Calculated properties

Crystal; Symmetry; Functional; Volume [A^3/atom]
CaHfO2F2; R3m; DFT-LDA; 11.6
hexagonal NbWMo2S8; P-6m2; rVV10; 18.9